First-principles data

monoclinic NbOBrI$_{2}$ (C2) by r2SCAN+D3(BJ) -> lattice constant a 14.47 Å, b lattice parameter 3.907 Å, c-axis length 12.21 Å, conventional-cell β 119.0 °